At the PET-MAD-S 1.6 (machine-learned potential) level, SnSi6Ge7 (space group R3m) (+2% uniaxial strain along [0001]) shows a volume of 22.6 Å³/atom.
According to DFT (PBE), SnGe2Te3 (space group P-3m1, no. 164) has a volume of 28.8 Å³/atom.
According to MACE-MPA-0 (machine-learned potential), VMoN2 (space group P-3m1, no. 164) (+1.2% equibiaxial strain in (0001)) has a volume of 9.7 Å³/atom.
According to DFT (PBEsol), Fe2Pt3Ni3 (space group P4mm, no. 99) (+0.75% equibiaxial strain in (001)) has a volume of 12.6 Å³/atom.
According to DFT (PBEsol), Ti3Nb3Al2C4 (space group P-3m1, no. 164) (-1% equibiaxial strain in (0001)) has a volume of 12.7 Å³/atom.
According to MEAM (force field), NiCu3 (space group R-3m) (+1% biaxial strain in the (0001) plane) has a volume of 11.7 Å³/atom.
At the PET-OMAD-S (machine-learned potential) level, SnSSe (space group C2, no. 5) shows a volume of 24.4 Å³/atom.
At the DFT (PBE) level, YLuO3 (space group P3m1, no. 156) shows a volume of 13.2 Å³/atom.